DFT results

RuNiCl6, sheet, -1% biaxial strain in its plane by MACE-MPA-0 (machine-learned potential) -> lowest zone-centre optic mode frequency (negative when imaginary) 102.1 cm-1
TiNbCN (R3m) by revTPSS -> ΔH_f -1.20 eV/atom
cubic barium aluminum tantalate (Ba2AlTaO6) (No. 225) by GGA-PBEsol -> volume per atom 12.6 Å³/atom
hexagonal Pb2W (No. 180), external pressure of 0.5 GPa by r²SCAN -> computed band-gap energy 0.00 eV
orthorhombic Ga5N2P3 (No. 44) by MACE-MPA-0 (machine-learned potential) -> ΔH_f -0.30 eV/atom
tetragonal AuO6SbZr2 (No. 123) by SevenNet-0 (machine-learned potential) -> volume per atom 13.9 Å³/atom
WMoNi2 (Pmm2) by GGA-PBEsol -> volume per atom 12.8 Å³/atom
trigonal CsF6RbZr (No. 164), P-3m1 configuration, 100% heteroatomic pairs by PET-MAD-S 1.6 (machine-learned potential) -> shear modulus (VRH average) 13.40 GPa, Young's modulus (Voigt–Reuss–Hill average) 34.61 GPa, highest Γ-point phonon frequency of the simulation cell 565.8 cm-1, total energy with respect to the P3m1-ordered phase -0.369 meV/atom, Poisson's ratio (Hill) 0.291, longitudinal acoustic velocity (polycrystalline average) 3.278 km s⁻¹
YAuAs2 (P4/nmm) by GGA-PBEsol (remark: doubtful: it includes the strain energy of another functional's geometry) -> ΔH_f -0.78 eV/atom
tetragonal InN2Sc (No. 123), uniaxial strain ∥ [110]: -0.5% by GGA-PBEsol -> electron band mass 0.11 m_0
LaYRh6Ga4 (P6/mmm) by PET-OMat-S (machine-learned potential) -> ΔH_f -0.78 eV/atom
cubic cerium hexaboride (CeB6) (No. 221) by LDA -> maximum local spin moment 0.578 μB [experiment: ordered moment 0.7 μB (CaB6 type, for Ce, 1.3 K)]
cubic Cl6CsRbZr (No. 216) by WC (remark: doubtful: it includes the strain energy of another functional's geometry) -> ΔH_f -2.04 eV/atom
tetragonal potassium tetrafluoroaluminate (KAlF4) (No. 119), +1.5% shear, axes [100] and [001] by GGA-PBE -> mean clamped-ion dielectric constant 1.820
PdPt (P4/mmm), on the lattice of NiPt by GGA-PBEsol -> lowest zone-centre optic mode frequency (negative when imaginary) 218.1 cm-1
monoclinic silver chromite (AgCrO2) (No. 10) by PBEsol+U (remark: doubtful) -> directional harmonic mean hole mass ⟨1/m_h*⟩⁻¹ 1.425 m_0